r2SCAN molecular dynamics gives the recoil ejection of HfCl from the surface of amorphous HfO$_2$ with 6.7 OH per nm², then with OH replaced by Cl at 5.0 per nm² (centre-of-mass kick of 13.25 eV on HfCl along the outward normal, anchored by 3 Hf-O and 2 Hf-Cl bonds, Hf 2.36 Å under the highest atom, 1.19 nm² cell, 0 K, one trajectory, fragment defined as the kicked atoms plus attached ligands, excluding any that came off) (remark: may be off, as the trajectory didn't conserve energy well; a learned potential made the glass) a kinetic energy associated with the fragment's normal velocity at 14.8 fs of 11.68 eV, a kinetic energy associated with the fragment's normal velocity at 32.8 fs of 8.15 eV, a kinetic energy associated with the fragment's normal velocity at 52.3 fs of 5.04 eV, a kinetic energy associated with the fragment's normal velocity at 79.23 fs of 2.87 eV, a kinetic energy associated with the fragment's normal velocity at 115.23 fs of 1.87 eV and a kinetic energy associated with the fragment's normal velocity at 154.23 fs of 1.73 eV.